Computed values

Formula & System & Functional & Remark & Φ (with adsorbate) [eV] \\
\hline
Ru(0001)-(2×2) with 0.25 ML of O in hcp sites & intact adsorbed SiH(NMe2)3, θ = 0.99 nm⁻² & r²SCAN on r²SCAN+rVV10 geometries & at best metastable, as a reacted form is lower & 3.44 \\